| formula | case | method | remark | result |
|---|---|---|---|---|
| O-terminated TiN(111) with 1 ML O on the sites of the next N layer and H on 1/3 of the O atoms | reaction Ru(acac)2(CO)2 → Ru(acac)2(CO)* + CO (Ru(acac)2(CO)2 = bis(acetylacetonato)dicarbonylruthenium), supercell area of 1.62 nm² | r2SCAN+rVV10 | this method missed its lab check on barriers; the saddle may be that of another motion | energy barrier with respect to the adsorbed state 1.92 eV; saddle-point energy relative to the isolated reactants 0.85 eV |
| dimerized Si(100)-(2×1) slab bearing one NH$_2$ per dimer along one side of the row and one H per dimer along the other | reaction N-H* + RuCp2 → N-Ru(C5H5)* + CpH (RuCp2 = bis(cyclopentadienyl)ruthenium), supercell area of 1.18 nm² | HSE06-D3(BJ)//r2SCAN+rVV10 | r2SCAN+rVV10 missed its lab check on barriers; a higher saddle may lie on the way | energy barrier with respect to the adsorbed state 2.49 eV; saddle-point energy relative to the isolated reactants 1.77 eV |
| amorphous HfO2 with 6.7 OH per nm² | reaction C7H5O2* + H* → PhCOOH at a full inhibitor layer of benzoic acid (bound by PhCOOH + OH* → C7H5O2* + H2O; 5.0 per nm²), 1.19 nm² cell | ωB97M-V//r2SCAN+rVV10 | r2SCAN+rVV10 missed its lab check on layers' densities and losses; one patch of a glass that a learned potential made | E$_a$ 1.00 eV; reaction energy with products adsorbed 0.73 eV; reaction energy with products at infinite separation 2.05 eV; ΔE$_{des}$ (gaseous product) 1.32 eV |
| α-cristobalite SiO$_2$(101) with 4.9 Q³ silanols per nm² | reaction O-H* + Ru(tmm)(CO)3 → O-Ru(CO)3(tmm·H)* (Ru(tmm)(CO)3 = tricarbonyl(trimethylenemethane)ruthenium), supercell area of 1.63 nm² | r2SCAN+rVV10 | this method missed its lab check on barriers; the saddle may be that of another motion | energy barrier with respect to the adsorbed state 1.10 eV; saddle-point energy relative to the isolated reactants 0.51 eV |